Calculated properties

compound, space group, case, experiment, functional, remark, result
rhombohedral HfWCSi, No. 160, uniaxial strain ε = -1% along [1-100], -, PBEsol, -, average transverse strain 0.350 %
orthorhombic ordered W0.5Mo0.5, No. 65, -0.75% (010) biaxial strain, -, PBE, -, mean atomic volume 15.8 Å^3/atom
HgMnSSe, P3m1, -, -, PBEsol, not the ground state, calculated E_gap 0.00 eV
tetragonal VNb2GeSi5, No. 107, -, -, PBE, -, length of lattice vector a 3.260 Å; lattice constant c 24.55 Å; volumetric mass density 5.726 g/cm³; mean nearest-neighbor separation 2.641 Å; distance from silicon to the closest atom in its first coordination shell 2.589 Å; maximum first-shell bond length around silicon 2.821 Å
rhombohedral ScGaZnO4, No. 160, at the lattice parameters of InGaZnO4, -, PBE, -, calculated E_gap 2.39 eV
L12 Fe3Ga, No. 221, uniaxial strain ε = +3% along [001], "unstrained Fe3Ga (Fm-3m): ordered moment = 2.18 μB (for Fe, 298 K, site D)", LDA, -, density of electronic states g(E) within roughly 0.2 eV on either side of the Fermi level 0.642 states/eV per atom; mean carrier speed at the Fermi energy 2.562 10⁵ m/s; spin polarization near the Fermi level -4.01 %; largest on-site spin moment 2.226 μB
rocksalt zirconium(III) nitride, -, "+3% (001) biaxial strain, out-of-plane dimension fixed", -, PBE, -, softest optical mode frequency at q = 0 (negative if unstable) 397.2 cm^-1
Au2PbHfO4, P-3m1, -, -, r2SCAN, doubtful, density of electronic states g(E) within roughly 0.2 eV on either side of the Fermi level 0.159 states/eV per atom